Calculated properties

| Crystal | Case | Functional | Remark | Detachment energy of sulfur as a free atom, with the charge state staying at +1 [eV] | Detachment energy of sulfur as a free atom, with the charge state staying at 0 [eV] | Detachment energy of sulfur as a free atom, with the charge state staying at -1 [eV] | Binding energy relative to an isolated S atom (positive if bound) with the Fermi level at the 4H-SiC valence band maximum [eV] | Energy cost of removing the bound S as a free atom with E_F at mid-gap of 4H-SiC [eV] | Energy cost of removing the bound S as a free atom with E_F at the conduction band edge of 4H-SiC [eV] |
|---|---|---|---|---|---|---|---|---|---|
| near-interface V_O–S complex for SiO2 on polar-face 4H-SiC | depth 0.7 Å in a-SiO2 from interface 2, on C-face 4H-SiC (000-1) | HISS | one site in one model; not checked against measurements | 4.04 | 3.49 | 3.22 | 3.77 | 3.49 | 3.49 |